DFT results

Cr2ScB2 in I4/mmm was studied in DFT-r2SCAN, where its interband ε2 (0.5 eV) equals 19, its interband ε2 (0.75 eV) equals 30, its interband ε2 (1 eV) equals 34, its interband ε2 (1.25 eV) equals 30, its interband ε2 (1.5 eV) equals 27 and its interband ε2 (2 eV) equals 29.
Ga2PtNiTi2 in P-6m2 was studied in DFT-r2SCAN, where its net magnetic moment equals 0.0 μB per atom.
Within DFT-r2SCAN, NiMg4Sb in Immm is found to have a mean Bader charge (Mg) of 1.43 e, a mean Bader charge (Ni) of -3.08 e and a mean Bader charge (Sb) of -2.63 e.
ZrBi2SrO6 in R3 was studied in DFT-r2SCAN, where its electrons per atom (filled shells, Bi 6s) equals 1.7, its band centre from the valence band top (filled shells, Bi 6s) equals -8.25 eV, its electrons per atom (filled shells, Bi 6p) equals 1.4, its band centre from the valence band top (filled shells, Bi 6p) equals -3.50 eV, its electrons per atom (filled shells, Zr 4d) equals 1.8 and its band centre from the valence band top (filled shells, Zr 4d) equals -3.03 eV.
ZnAu2La in Pnma was studied in DFT-r2SCAN, where its mean Bader basin volume (La) equals 21.7 Å³, its mean Bader basin volume (Au) equals 24.7 Å³ and its mean Bader basin volume (Zn) equals 14.0 Å³.
CdYFrS3 in Cmcm was studied in r2SCAN+rVV10, where its energy above hull equals 3 meV/atom, its density equals 4.99 g/cm³ and its formation energy with spin-orbit coupling equals -1.680 eV/atom.
Within DFT-r2SCAN, Ga2VTi in P4/mmm is found to have an electrons per atom (filled shells, Ti 3d) of 3.0, a band centre from the Fermi level (filled shells, Ti 3d) of -1.55 eV, an electrons per atom (filled shells, V 3d) of 3.9, a band centre from the Fermi level (filled shells, V 3d) of -1.93 eV, an electrons per atom (filled shells, Ga 4s) of 1.1 and a band centre from the Fermi level (filled shells, Ga 4s) of -7.29 eV.
Ga3IrMg3Ge2 in P-62m was studied in DFT-r2SCAN, where its states at the Fermi level equals 0.38 per eV per atom.
Within DFT-r2SCAN, Au4Ca3 in R-3 is found to have a colour CIELAB (L*) of 80, a colour CIELAB (a*) of 1, a colour CIELAB (b*) of 0.00 and a colour CIELAB (C*) of 1.
Y5SbSe5 in C2/m was studied in r2SCAN+rVV10, where its width of hyperbolic range equals 0.00 eV and its mean interband ε2 from 800 to 2500 nm equals 4.7.
CoNiCuSe4 in Imma was studied in DFT-HSE06, where its sizes of the largest moments within atomic spheres (Ni) equals 0.82 μB.
InZn2Sc2 in P4/mbm was studied in DFT-r2SCAN, where its colour CIELAB (L*) equals 78, its colour CIELAB (a*) equals 0.00, its colour CIELAB (b*) equals 8 and its colour CIELAB (C*) equals 8.
Al8Sr3Ba in R3m was studied in DFT-r2SCAN, where its plasma frequency equals 4.75 eV, its rms Fermi velocity equals 6.63 ×10⁵ m/s, its resistivity times mean free path equals 14.9 ×10⁻¹⁶ Ω m², its lowest plasma frequency equals 4.49 eV, its highest plasma frequency equals 4.88 eV and its resistivity times mean free path along best axis equals 14.2 ×10⁻¹⁶ Ω m².
V5Cs2O13 in I4mm was studied in r2SCAN+U, where its bulk modulus equals 19 GPa.
CuCo4Sc in F-43m was studied in r2SCAN with spin–orbit coupling, where its orbital moments (spins along a, Sc) equals -0.011 μB and its orbital moments (spins along a, Co) equals 0.078 μB.
PuBi2YO8 in C2/m was studied in r2SCAN shifted to the HSE06 gap, where its refractive index at 589 nm (at 43° from a) equals 2.42, its refractive index at 589 nm (at 41° from c) equals 2.63 and its refractive index at 589 nm (along b) equals 2.93.